[MACE-MPA-0 (machine-learned potential)] Ti3Al5 (space group Pmmm): ΔHf = -0.41 eV atom⁻¹
[DFT (r2SCAN)] BaCaTi2O6 (space group Pmm2) (remark: doubtful: it includes the strain energy of another functional's geometry): ΔHf = -3.40 eV atom⁻¹
[DFT (PBE)] Pb3Mg3Sb2WO14 (space group P321): ΔHf = -1.77 eV atom⁻¹
[DFT-LDA] TaTi2C3 (space group Immm) (remark: doubtful: it includes the strain energy of another functional's geometry): ΔHf = -0.92 eV atom⁻¹
[DFT (PBE)] SnPO3 (space group P2_1/c): ΔHf = -1.80 eV atom⁻¹
[r²SCAN+D3(BJ)-ATM] WTiO4 (space group P-6m2): ΔHf = -2.37 eV atom⁻¹
[r²SCAN+D4] Zn7S2Se5 (space group R3m) (remark: doubtful: it includes the strain energy of another functional's geometry): ΔHf = -0.87 eV atom⁻¹
[DFT (PBE)] PbZnTe2 (space group I4/mcm): ΔHf = 0.05 eV atom⁻¹
[DFT (PBEsol)] InPS4 (space group I-4): ΔHf = -0.39 eV atom⁻¹
[DFT (PBE)] Ta3SnS6 (space group P6_3/mcm): ΔHf = -1.02 eV atom⁻¹
[DFT (r2SCAN)] EuVSe4 (space group I4_1/amd) (remark: doubtful: it includes the strain energy of another functional's geometry): ΔHf = -1.08 eV atom⁻¹
[DFT (PBEsol)] CdZnTe2 (space group P3m1): ΔHf = -0.37 eV atom⁻¹